Calculated properties

crystal  space group  case  theory  defect formation energy [eV]
rocksalt yttrium monoarsenide  -  neutral Y self-interstitial, 32-atom cell, Y-rich  PET-OMAD-S (machine-learned potential)  4.08
Ge5C  P-62m  neutral C vacancy, 36-atom cell, C-rich  MACE-MPA-0 (machine-learned potential)  0.04